{"compound": "cubic CdS(110) grown on NaBr(110), lattice match 2", "method": "r2SCAN+rVV10", "interfacial work of separation [J m⁻²]": 0.683, "minimum interfacial distance [Å]": 2.77, "interface dipole [eV]": 0.829}
{"compound": "Fm-3m Au(111) on Pm-3m CsBr(110)", "method": "r2SCAN+rVV10", "remark": "this method failed a lab check: work of separation", "interfacial work of separation [J m⁻²]": 0.454}
{"compound": "MgF2(110) grown on BaCeO3(010)", "method": "r2SCAN+rVV10", "interfacial work of separation [J m⁻²]": 1.08, "minimum interfacial distance [Å]": 2.10, "interface dipole [eV]": 2.87}
{"compound": "TaW3C4", "space_group": "P-6m2, No. 187", "method": "r2SCAN meta-GGA", "first-step mass gain due to Ni uptake [%]": 3.8}
{"compound": "Cu3Ge(100) grown on InF3(0001)", "method": "r2SCAN+rVV10", "remark": "this method failed a lab check: work of separation", "interfacial work of separation [J m⁻²]": 0.457}
{"compound": "Mn7Fe2Co3Ni6", "space_group": "P4/mmm, No. 123", "method": "r2SCAN meta-GGA", "E_form [eV atom⁻¹]": -0.27}
{"compound": "CuCl(110) deposited on YScO3(100)", "method": "r2SCAN+rVV10 with HSE06 band edges", "hole barrier from CuCl into YScO3 [eV]": 2.42, "electron barrier from YScO3 into CuCl [eV]": -1.52}
{"compound": "Rb3LiGe9", "space_group": "P4, No. 75", "method": "HSE06 hybrid DFT", "calculated bandgap energy [eV]": 1.52}
{"compound": "Ho2Pt3Al9", "space_group": "Cmcm, No. 63", "method": "r2SCAN meta-GGA", "remark": "the crystal is unstable", "exothermicity of the reaction with Mg(s) [eV per Mg atom]": 0.69}
{"compound": "Pmc21 AlGaN2(110) [wurtzite (10-10)] on R-3m RbNdO2(0001)", "method": "r2SCAN+rVV10 with HSE06 band edges", "remark": "4f levels left out", "hole barrier from AlGaN2 into RbNdO2 [eV]": -2.78, "electron barrier from RbNdO2 into AlGaN2 [eV]": -3.18}
{"compound": "P63/mcm Sc5Si3(10-10) on P42/mnm SnO2(100)", "method": "r2SCAN+rVV10", "remark": "this method failed a lab check: work of separation", "interfacial work of separation [J m⁻²]": 4.85}
{"compound": "TeO3(01-12) deposited on ZnO(10-10)", "method": "r2SCAN+rVV10 with HSE06 band edges", "hole barrier from TeO3 into ZnO [eV]": -1.89, "electron barrier from ZnO into TeO3 [eV]": -1.27}
{"compound": "PrCd(111) grown on AlN(0001)B, lattice match 3", "method": "r2SCAN+rVV10", "remark": "this method failed a lab check: work of separation", "interfacial work of separation [J m⁻²]": 2.66}
{"compound": "MoN(0001)–Tl(0001) interface", "method": "r2SCAN+rVV10", "interfacial work of separation [J m⁻²]": 1.45, "adhesion work (no more than twice the surface energy of the metal) [J m⁻²]": 0.938, "contact angle θ [°]": 0, "equilibrium interface separation deq [Å]": 1.88}
{"compound": "La2SiO5(−101)–Na(110) interface", "method": "r2SCAN+rVV10", "equilibrium interface separation deq [Å]": 2.03}
{"compound": "KMgF3(110) deposited on GdGaO3(001)", "method": "r2SCAN+rVV10 with HSE06 band edges", "remark": "4f levels left out", "hole barrier from KMgF3 into GdGaO3 [eV]": -3.40, "electron barrier from GdGaO3 into KMgF3 [eV]": 0.578}